DFT results

Mo4Al3 (I4/mmm), manganese replacing molybdenum (next to 6 Al and 8 Mo), 1 of 20 replaced | DFT-r2SCAN | substitution energy: 0.71 eV
Ti2CoPdGe2 (Amm2) | DFT-r2SCAN | lattice constant a: 7.440 Å | lattice constant b: 11.07 Å | lattice constant c: 6.416 Å
cubic BaSnO3 (Pm-3m), Na substituting for Sn, 1 in 8 | DFT-PBEsol (remark: doubtful: the moment doesn't fit the electron count, so bands are partly filled on this k-mesh) | net spin moment of the cell: 2.726 μB | largest spin moment on one atom: 0.226 μB
Y4Ag4Se3STe4 (Pm) | DFT-PBEsol | volume: 25.7 Å³/atom
Mg2Cd2Zn2Se5S (C2) | DFT-r2SCAN | mean electron effective mass: 0.16 m_e
AuPd2InSn2 (P-3m1), (10-10) face, thickness t = 11.9 Å | DFT-PBEsol | density of states within about 0.2 eV of the Fermi level: 0.379 states/eV per atom
NbW3S6Se2 (P3m1), neutral vacant niobium site, 48-atom cell, μ_i = μ_i(pure element) | r2SCAN-L (remark: doubtful: it includes the strain energy of another functional's geometry) | formation energy: 5.46 eV
Pb4S3Se (P21/m), (010) surface, 6.3 Å film | DFT-r2SCAN | ionization energy: 4.68 eV
Zr4GaSi, (101)-oriented film, about 8 Å thick, orientation given in the ordered crystal's axes, with aluminum in place of the outermost gallium | DFT-r2SCAN | work function: 3.51 eV
Al3B2P4As (Cm) | DFT-r2SCAN | volume: 17.1 Å³/atom
Ni4Pd2InSn (Amm2) | DFT-r2SCAN | density of states within about 0.4 eV of the Fermi level: 0.976 states/eV per atom
Cd3HgZn3S7 (R3m), neutral interstitial fluorine atom, 42-atom cell, μ_i = μ_i(pure element) | DFT-r2SCAN | formation energy: -1.83 eV
Ti3Mo5 (C2/m) | SevenNet-l3i5 (machine-learned potential) | shear modulus (Hill average): 34.32 GPa | Young's modulus (Hill average): 97.34 GPa | Poisson's ratio (Hill average): 0.418 | longitudinal speed of sound in a polycrystal: 5.472 km/s | transverse speed of sound in a polycrystal: 2.054 km/s | elastic Debye temperature: 275.9 K
Y2IrNi (P21/m) | vdW-DF | density of states within about 0.2 eV of the Fermi level: 0.602 states/eV per atom
KScS2 (R-3m), (11-20) surface, 9.5 Å film | DFT (LDA) | ionization energy: 4.55 eV
BaRh2B2 (I4/mmm), neutral vacant boron site, 25-atom supercell | DFT-r2SCAN | density of states within about 0.4 eV of the Fermi level: 0.362 states/eV per atom
CsTlCu2Cl4 (I222), (010) face, thickness t = 11.9 Å | vdW-DF2 (remark: doubtful: it includes the strain energy of another functional's geometry) | surface energy: 0.17 J/m2
Pd3NiGe8 (C2) | DFT-PBEsol | formation energy: -0.27 eV/atom
Ga2Al4P3Sb3 (P-4m2) | DFT-r2SCAN | lattice constant a: 4.107 Å | lattice constant c: 17.47 Å
W3VS6Se2 (Imm2), phosphorus replacing sulfur (next to 3 W), 1 of 12 replaced | HSE06+D3(BJ) | density of states within about 0.4 eV of the Fermi level: 0.285 states/eV per atom
In8PAs7 (Pmm2), selenium replacing arsenic (site 5 of 5), 1 of 14 replaced | DFT-r2SCAN | lattice constant a: 4.320 Å | lattice constant b: 8.658 Å | lattice constant c: 12.19 Å | mean distance from the doped site to its 4 nearest neighbours: 2.753 Å | change in volume per atom: 1.274 %
KAcSeTe (R3m), bismuth replacing selenium, 1 of 7 replaced | DFT-r2SCAN | net spin moment of the cell: 0.999 μB | largest spin moment on one atom: 0.334 μB
RbBaHgBi (F-43m), (110) face, thickness t = 11.9 Å | MS-PBEl | electron affinity: 1.81 eV
Fe2Al (I41/amd), (001) face, thickness t = 5.6 Å | DFT-PBEsol | density of states within about 0.2 eV of the Fermi level: 0.777 states/eV per atom | spin polarisation near the Fermi level: -31.93 % | largest spin moment on one atom: 2.327 μB
RbH2SeI (Pmma), potassium replacing rubidium, 1 of 8 replaced | DFT-r2SCAN | calculated widest gap near the Fermi level: 4.101 eV | calculated gap between filled and empty levels: 4.101 eV
CoPt5Cu4 (P4/mmm), (101) surface, 10.8 Å film | DFT-PBEsol (remark: doubtful: the cells may differ in a second way, such as a distortion that only some of them made, so their differences needn't come from the stated change) | mean distance to the nearest neighbour: 2.534 Å | distance between the film's outermost nuclei: 10.12 Å | shortest distance between two atoms: 2.459 Å
InGa4As5 (Cm), neutral As vacancy (site 2 of 5), 30-atom cell, from the pure elements | DFT-r2SCAN (remark: doubtful) | formation energy: 3.60 eV
CaPtAuAl2 (Fmm2) | DFT-r2SCAN | elastic Debye temperature: 226.5 K
SiC (Amm2), (010) face, thickness t = 12.6 Å | MACE-MPA-0 (machine-learned potential) | surface energy: 1.90 J/m2; vs lab value: SiC (phase not stated): mean surface energy 2.8 J/m² (ceramic)
Pb8S4Se3Te (P-1) | DFT-r2SCAN | calculated widest gap near the Fermi level: 0.735 eV | calculated gap between filled and empty levels: 0.735 eV
AgCuSnTe3 (P21/m) | HSEsol | density of states within about 0.4 eV of the Fermi level: 0.417 states/eV per atom
TaNbMoP3 (Cm), (010) face, thickness t = 6.5 Å | DFT-HSE06 | density of states within about 0.2 eV of the Fermi level: 0.464 states/eV per atom